First-principles data

| Crystal | Space group | System | Functional | Remark | ⁹¹Zr principal hyperfine coupling constant of smallest magnitude [MHz] | A(⁹¹Zr) principal value (middle in magnitude) [MHz] | Largest-magnitude principal value of the ⁹¹Zr hyperfine tensor [MHz] |
|---|---|---|---|---|---|---|---|
| monoclinic Ga$_{2}$O$_{3}$ | - | Zr-Be pair (ZrGa–BeGa), charge +1, spin 1/2, on the Ga site with 4 O at a mean 1.84 Å and the Ga site with 6 O at a mean 2.00 Å, about C1 symmetry, nucleus: Zr with 6 O at 2.02 to 2.16 Å, part of the defect, 4.69 Å from the atom with the most spin | HSE06 | the isotropic part is numerically unsure by about 3 MHz; the isotropic part lacks core polarization | 0.01 | 0.03 | -0.20 |
| monoclinic ZrO$_{2}$ | P2$_{1}$/c | Si-Ge pair (SiZr–GeZr), charge +1, spin 1/2, about C1 symmetry, nucleus: Zr with 7 O at 2.04 to 2.29 Å, 2.19 Å from the atom with the most spin | HSE06 | the isotropic part is numerically unsure by about 3 MHz; the isotropic part lacks core polarization | 4.42 | 7.02 | 7.54 |
| HfZrO$_{4}$ | Pc | Y-C pair (YHf–CO), polar orthorhombic phase, Hf and Zr in alternate (001) planes, charge 0, spin 1/2, on the O site with 2 Hf and 2 Zr at a mean 2.19 Å, about C1 symmetry, nucleus: Zr with 7 O at 1.99 to 2.28 Å, 4.54 Å from the atom with the most spin | HSE06 | this charge is never the stable one; the isotropic part is numerically unsure by about 3 MHz; the isotropic part lacks core polarization | -4.71 | -4.90 | -7.66 |
| ZrSiO$_{4}$ | I4$_{1}$/amd | Y replacing Zr (YZr), charge 0, spin 1/2, about C1 symmetry, nucleus: Zr with 8 O at 2.06 to 2.31 Å, 2.13 Å from the atom with the most spin | HSE06 | the defect's images may have set the spin's place; the isotropic part is numerically unsure by about 3 MHz; the isotropic part lacks core polarization | 10.2 | 10.6 | 12.0 |